Calculated properties

1. NbAg7 (Fm-3m): PET-OMat-S (machine-learned potential) V/N 18.1 A^3/atom
2. β-tetrathiafulvalene (C6H4S4), at 1 GPa: DD-r2SCANH calculated energy band gap 3.29 eV